the reaction cyclo[CH(CH2CH3)CH2CH2CH2CH2]* → cyclo[C(CH2CH3)CH2CH2CH2CH2]* + H* on Ru(0001) by optB88-vdW//rev-vdW-DF2 (remark: the same calculation in rev-vdW-DF2 missed its lab check) -> activation barrier relative to the adsorbed reactant 0.98 eV, E$_{TS}$ relative to the gas-phase reactant 0.03 eV
reaction Mo(N(CH3)2)* → Mo* + N(CH3)2* on Mo(110) precovered with 10.7 O per nm², surface cell area 1.12 nm² by RPBE//rev-vdW-DF2 (remark: the layer rearranges into a higher form than its reference, and a lower one may exist; the layer has a lower arrangement that the search missed; the barrier may be too high, as the path starts above the reactants' lowest state) -> activation barrier relative to the adsorbed reactant 1.74 eV
the reaction RhO2* → RhO* + O* on Rh(211) by r²SCAN+rVV10//rev-vdW-DF2 (remark: the same calculation in rev-vdW-DF2 missed its lab check; the slab's lower magnetic state isn't used) -> activation barrier relative to the adsorbed reactant 0.30 eV